regular Si-O bond near the interface of SiO2 on the polar faces of GaN, 1.3 Å into the amorphous SiO2 from interface 1, the Ga face, (0001), of GaN against SiO2, total charge 0, reaction: Si-O + NH3 → Si-NH2 + H-O by r2SCAN+rVV10 (remark: one path at one site in one model; not checked against measurements) → forward barrier 3.36 eV, reverse barrier 2.99 eV, reaction energy (final less initial state) 0.37 eV
O-vacancy defect near the interface of an amorphous HfO2 film on amorphous SiO2 (model #2), 1.0 Å into the amorphous HfO2 from interface 1, total charge 0, reaction: the O vacancy + H2 → 2 H on its cations by DFT-HSE06 (remark: one path at one site in one model; the H2 is bound to the site; not checked against measurements) → forward barrier 0.07 eV, reverse barrier 1.33 eV, reaction energy (final less initial state) -1.27 eV